I6Li2Ti (R-3) by r2SCAN+D3(BJ) => lowest optical phonon at the zone centre (negative if imaginary) 50.78 cm⁻¹